First-principles data

crystal & system & functional & remark & result \\
\hline
gas-phase reaction Ta(NEtMe)5 → TaH(NEtMe)4 + MeN=CHMe & - & ωB97M(2)//PBE0-D3(BJ) & not checked against measurements & activation enthalpy at 298 K (one step) 155.1 kJ/mol \\
gas-phase dissociative ionization e⁻ + RuMeCl3 → RuCl3⁺ + CH3 + 2 e⁻ & - & B2GP-PLYP-D3(BJ)//ωB97X-D3(BJ) & not checked against measurements; a ground state's spin is unsure & thermochemical threshold energy at 0 K 11.49 eV \\
a-InGaZnO4 (low density, 5.53 g/cc) & O atom (bonded to 1 In and 2 Ga; 2.83 Å from the defect) at an O vacancy holding one H (charge +1; as H on metal; the missing O was bonded to 1 Ga and 2 Zn; nearest metals Ga at 1.7 Å, Zn at 2.0 Å, Ga at 3.0 Å, Zn at 3.1 Å and Ga at 3.7 Å) & r2SCAN meta-GGA & not checked against measurements; a learned potential made the glass; without the cell's charged background, about 0.2 eV higher per unit of positive charge; with the core hole its sign may differ & initial-state O 1s binding-energy shift (relative to its element's mean in the defect-free film) 0.56 eV; initial-state O 1s binding-energy shift (relative to the same atom without the defect) 0.10 eV \\
N on O's site in amorphous In-Ga-Zn oxide (In:Ga:Zn = 3:2:1) & at an O site originally bonded to Ga at 1.88 Å, Ga at 1.89 Å, In at 2.25 Å, In at 2.29 Å & r2SCAN meta-GGA & a learned potential made the glass; not checked against measurements, and a related check on crystals missed; the RPA puts such levels lower in energy; one site in one model & transition level below conduction band (+1/-1) 0.62 eV \\